ωB97M-V//r2SCAN+rVV10 predicts that the reaction O-H* + HfCl4 → O-HfCl3* + HCl at a full inhibitor layer of pinacolborane (bound by HBpin + H* → BC6H12O2* + H2; 3.3 per nm²), less one molecule per cell, on amorphous HfO2 with 6.7 OH/nm² (simulation cell cross-section 1.19 nm²) (remark: not checked against measurements; one patch of a glass that a learned potential made) has a reaction energy (from the separated reactants to the adsorbed products) of -1.13 eV and a reaction energy (from the separated reactants to the separated products) of -0.76 eV. HSE06-D3(BJ)//r2SCAN+rVV10 gives the reaction O-H* + Mn(EtCp)2 → O-Mn(EtCp)* + EtCpH (Mn(EtCp)2 = bis(ethylcyclopentadienyl)manganese) on SiOCH model surface of methylated a-SiO2 (2.8 Si-CH3/nm², 1.4 OH/nm²) (simulation cell cross-section 1.45 nm²) (remark: not checked against measurements; one patch of a glass that a learned potential made; the gas's spin state is unsure; the slab may have a lower form) a reaction energy (from the separated reactants to the adsorbed products) of -1.49 eV, a reaction energy (from the separated reactants to the separated products) of -0.56 eV and a reaction energy (from the separated reactants to the separated products, with the surface annealed) of -0.76 eV. r2SCAN+rVV10 gives the reaction Ru(cymene)(chd·H)* + H2 → Ru(chd·H)(H2)* + cymene (with further changes of bonds) on Si(100)-(2×1), with one H on each dimer atom, carrying the product of Si-H* + Ru(cymene)(chd) → Si-Ru(cymene)(chd·H)* (simulation cell cross-section 1.18 nm²) (remark: not checked against measurements; other bonds change too; the precursor's own reaction is doubtful) a reaction energy (from the separated reactants to the separated products) of 0.11 eV. r2SCAN+rVV10 gives the reaction MoCl5 → MoCl5* (between the inhibitors) at a full inhibitor layer of aniline (bound by aniline → C6H6N* + ½ H2; 3.7 per nm²) on bare Cu(110) surface (simulation cell cross-section 1.08 nm²) (remark: not checked against measurements) a reaction energy (from the separated reactants to the adsorbed products) of -1.83 eV. optB88-vdW//r2SCAN+rVV10 gives the reaction HfCl4 → HfCl3* + Cl* at a full inhibitor layer of aniline (bound by aniline → C6H6N* + ½ H2; 3.4 per nm²), less one molecule per cell, on bare WC(0001), ending in W (0.88 nm² cell) (remark: not checked against measurements; the layer has a lower form) a reaction energy (from the separated reactants to the adsorbed products) of -2.30 eV. rev-vdW-DF2//r2SCAN+rVV10 predicts that the reaction Ru(tmm)(CO)3 → Ru(tmm)(CO)2* + CO (Ru(tmm)(CO)3 = tricarbonyl(trimethylenemethane)ruthenium) at a full inhibitor layer of bis(dimethylamino)dimethylsilane (bound by SiMe2(NMe2)2 + H* → SiC4H12N* + C2H7N; 2.0 per nm²) on amorphous MoO3 with 4.1 OH per nm² (a model of molybdenum's native oxide) (1.46 nm² cell) (remark: not checked against measurements; one patch of a glass that a learned potential made) has a reaction energy (from the separated reactants to the adsorbed products) of 1.27 eV and a reaction energy (from the separated reactants to the separated products) of 1.32 eV. optB88-vdW//r2SCAN+rVV10 predicts that the reaction [C2H5S]* + Mo(CO)6 → [C2H5S]Mo(CO)5* + CO at a full inhibitor layer of ethanethiol (bound by EtSH → C2H5S* + ½ H2; 5.0 per nm²), less one molecule per cell, on bare TiN(100) (1.78 nm² cell) (remark: not checked against measurements; other bonds change too) has a reaction energy (from the separated reactants to the adsorbed products) of -0.04 eV and a reaction energy (from the separated reactants to the separated products) of -0.48 eV. optB88-vdW//r2SCAN+rVV10 gives the reaction Ru(EtCp)2 → C14H17Ru* + H* (by C-H scission, on the surface's metal atoms; Ru(EtCp)2 = bis(ethylcyclopentadienyl)ruthenium) at a full inhibitor layer of butanethiol (bound by BuSH → C4H9S* + ½ H2; 5.7 per nm²), less one molecule per cell, on Ru(0001)-(2×2)-O (0.25 ML, hcp sites) (simulation cell cross-section 1.76 nm²) (remark: not checked against measurements; the reference layer relaxed to a lower form) a reaction energy (from the separated reactants to the adsorbed products) of 1.10 eV. r2SCAN+rVV10 predicts that the reaction Mo(C6H6)(C6H5)* + H2 → Mo(C6H5)(H2)* + C6H6 (with the co-reactant's H-H bond parted) on Cu2O(100) with 5.6 bridging OH per nm² (a model of copper's native oxide), carrying the product of Mo(C6H6)2 → C12H11Mo* + H* (by C-H scission) (simulation cell cross-section 1.43 nm²) (remark: not checked against measurements; the precursor's own reaction is doubtful) has a reaction energy (from the separated reactants to the separated products) of 1.41 eV. HSE06-D3(BJ)//r2SCAN+rVV10 predicts that the reaction Ru(C5H5)* + H2 → RuH* + CpH on amorphous Al2O3 with 7.2 OH per nm² after RuCp2 chemisorption by O-H* + RuCp2 → O-Ru(C5H5)* + CpH (simulation cell cross-section 1.11 nm²) (remark: not checked against measurements; its electronic state is in doubt; one patch of a glass that a learned potential made; the slab has a lower form) has a reaction energy (from the separated reactants to the separated products) of 3.59 eV and a desorption energy of the gaseous product of 3.31 eV. r2SCAN+rVV10 predicts that the reaction [C4H10O3P]* + Ru(tmm)(CO)3 → [C4H10O3P]Ru(tmm)(CO)2* + CO (Ru(tmm)(CO)3 = tricarbonyl(trimethylenemethane)ruthenium) at a full inhibitor layer of butylphosphonic acid (bound by BuPO3H2 → PC4H10O3* + H*; 2.8 per nm²) on wurtzite CoO(0001) with 5.7 bridging OH per nm² (a model of cobalt's native oxide) (1.40 nm² cell) (remark: not checked against measurements) has a reaction energy (from the separated reactants to the adsorbed products) of 0.85 eV and a reaction energy (from the separated reactants to the separated products) of 0.83 eV. optB88-vdW//r2SCAN+rVV10 gives the reaction O-[C4H12NSi]* + Hf(NMe2)4 → O-Hf(NMe2)3* + [C4H12NSi]NMe2 (Hf(NMe2)4 = tetrakis(dimethylamido)hafnium) at a full inhibitor layer of bis(dimethylamino)dimethylsilane (bound by SiMe2(NMe2)2 + H* → SiC4H12N* + C2H7N; 1.9 per nm²) on OH-terminated disordered RuO2 layer on Ru(0001) at 3.8 OH/nm², modelling native ruthenium oxide (simulation cell cross-section 1.57 nm²) (remark: not checked against measurements; its electronic state is in doubt; one patch of a glass that a learned potential made) a reaction energy (from the separated reactants to the adsorbed products) of -0.54 eV and a reaction energy (from the separated reactants to the separated products) of -1.32 eV.